First-principles data

[LAK + Landauer transport] (41-53) twin boundary of TaN with the WC structure (remark: the same calculation in r2SCAN missed its lab check on pure metals' clean boundaries; a lower structure may exist; sensitive to the cell, as the crystal has few channels): specific resistance = 54.4 fΩ m², mean electron reflection probability = 59.2 %, area-normalized Landauer conductance = 0.01088 ×10¹⁵ S/m²
[PBEsol + Landauer transport] fcc Rh(001)/F/fcc Rh(001) junction with 6.9 F atoms per nm², stack given from the bottom upwards, close-packed rows aligned (remark: the same calculation in r2SCAN missed its lab check on sharp joins of pure metals; an idealized interface): specific resistance = 0.376 fΩ m², mean electron reflection probability = 47.0 %, area-normalized Landauer conductance = 1.248 ×10¹⁵ S/m²
[PBEsol + spin-orbit coupling + Landauer transport] Σ3 (110) twist grain boundary in rock-salt HfN (remark: the same calculation in r2SCAN missed its lab check on pure metals' clean boundaries): specific resistance = 2.49 fΩ m², mean electron reflection probability = 73.8 %, area-normalized Landauer conductance = 0.2963 ×10¹⁵ S/m²
[LAK + Landauer transport] the (33-62) twin boundary in WC-type WC (remark: the same calculation in r2SCAN missed its lab check on pure metals' clean boundaries): specific resistance = 17.3 fΩ m², mean electron reflection probability = 78.2 %, area-normalized Landauer conductance = 0.04505 ×10¹⁵ S/m²
[LAK + Landauer transport] hcp-Ru/rock-salt-TaN/hcp-Ru stack with (0001) electrodes and an 7-atomic-layer, N-terminated TaN(111) barrier, stacking sequence from the bottom, 4:3:4 surface-cell match, coherency strain at most 0.3%, relative azimuthal rotation of close-packed rows between neighbours 30° then 30° (remark: the same calculation in r2SCAN missed its lab check on sharp joins of pure metals; an idealized interface; a form of nearly equal energy has another resistance; a layer is distorted or partly rebuilt): specific resistance = 58.2 fΩ m², mean electron reflection probability = 99.0 %, area-normalized Landauer conductance = 0.01702 ×10¹⁵ S/m²